Computed values

crystal; symmetry; system; theory; lattice constant a [Å]; lattice constant c [Å]; density [g/cm³]; mean distance to the nearest neighbour [Å]; shortest distance from V to its first shell of neighbours [Å]; longest distance from V to its first shell of neighbours [Å]
V3Zn2; I4/mmm; +0.5% uniaxial strain along [110]; r²SCAN; 2.531; 20.87; 7.046; 2.531; 2.531; 2.768